{"compound": "Ti₂Al₃Ag₃ intermetallic", "space_group": "Pm, monoclinic", "method": "PBEsol+SOC", "remark": "doubtful: it includes the strain energy of another functional's geometry", "energy of mixing from TiAg3 and TiAl3 in the P63/mmc structure [meV/atom]": -89.16}